Calculated properties

Cd₃ZnTe₄ [I-42m], (110) face
functional: band alignment in G0W0 (on r2SCAN's bands)
G0W0 ionization potential: 6.26 eV
depth of the G0W0 quasiparticle conduction band edge below the vacuum level: 4.25 eV

Na4(AsO4)(OH) [Pnma], (100) surface, atoms: as cut
functional: band alignment in G0W0 (on r2SCAN's bands)
G0W0 ionization potential: 9.78 eV
depth of the G0W0 quasiparticle conduction band edge below the vacuum level: 2.37 eV

Cd₃Te₂Se [Cc], (010) face
functional: band alignment in G0W0 (on r2SCAN's bands)
G0W0 ionization potential: 6.42 eV
one-shot GW electron affinity at the most stable facet: 4.76 eV

Lu₂Se₂S [R-3m], (0001) face
functional: band alignment in G0W0 (on r2SCAN's bands)
G0W0 ionization potential: 7.66 eV
one-shot GW electron affinity at the most stable facet: 4.94 eV